Simulation summary

compound & space group & case & functional & quadrupole coupling eQVzz/h of ⁶⁹Ga [MHz] & field-gradient asymmetry η & net spin on the atom (in its Voronoi cell) [electrons] & net s spin on the atom (in its PAW sphere) [electrons] & net p spin on the atom (in its PAW sphere) [electrons] & net d spin on the atom (in its PAW sphere) [electrons] \\
\hline
wurtzite GaN & P63mc & Ru on Ga's site, charge 0, spin 1/2, about Cs symmetry, nucleus: Ga with 4 N at 1.94 to 1.95 Å, 3.24 Å from the atom with the most spin, mean of 2 alike & HSE06 & -2.71 & 0.79 & 0.009 & 0.003 & 0.003 & 0.002 \\